First-principles data

V2CrRh5 in Amm2, Amm2 ordering, 50% unlike pairs
functional: DFT (r2SCAN)
atomic volume: 13.2 Å³ per atom

Ru2CoNiAl4 in I-4m2
functional: DFT (r2SCAN)
atomic volume: 12.5 Å³ per atom

CeAg3As2 in P-3m1
functional: SevenNet-0 (machine-learned potential)
atomic volume: 20.6 Å³ per atom

Co2PdPtNi8 in C2/m
functional: EAM (force field)
atomic volume: 11.5 Å³ per atom

KYHfTiO6 in F-43m, at 4 GPa
functional: MS1
atomic volume: 12.4 Å³ per atom

Nb2Ti3V4 in P-3m1, biaxially strained by +2% in the (0001) plane
functional: HISS
atomic volume: 16.0 Å³ per atom

TaMoCo3Al3 in Pmm2
functional: EAM (force field)
atomic volume: 14.5 Å³ per atom

Sr3As2O8 in R-3m
functional: DFT (PBEsol)
atomic volume: 13.9 Å³ per atom

MgPb3SnTe5 in R3m
functional: N12
atomic volume: 31.8 Å³ per atom

Pd8Al in I4/mmm, under an applied pressure of 1.5 GPa
functional: DFT (r2SCAN)
atomic volume: 14.6 Å³ per atom

Co6PtGe4 in P3m1
functional: DFT (PBEsol)
atomic volume: 12.8 Å³ per atom

Zr4InGaC2 in R-3m
functional: DFT (r2SCAN)
atomic volume: 17.6 Å³ per atom

Sn5CdTe6 in C2/m, +3% uniaxial deformation along [010]
functional: DFT (r2SCAN)
atomic volume: 31.9 Å³ per atom

AuAg6 in R-3m, at 2.5 GPa
functional: GFN1-xTB (tight binding)
atomic volume: 18.7 Å³ per atom

Cd3Dy in I4/mmm
functional: SevenNet-l3i5 (machine-learned potential)
remark: doubtful
atomic volume: 23.3 Å³ per atom

KAlTe2 in I4/mcm
functional: DFT (r2SCAN)
atomic volume: 32.8 Å³ per atom